{"formula": "kieserite-type FeSO4·H2O", "xc": "r²SCAN+U", "electron effective mass [m_e]": 42.00}
{"formula": "O4 Po1 Se1", "sg": "Ima2, orthorhombic", "xc": "r²SCAN", "electron effective mass [m_e]": 0.47}
{"formula": "Ce2 Li2 O2 Se1 Te1", "sg": "P4mm, tetragonal", "xc": "r²SCAN", "electron effective mass [m_e]": 3.30}
{"formula": "MgFe2NbO6", "sg": "P1", "xc": "r²SCAN+U", "electron effective mass [m_e]": 8.00}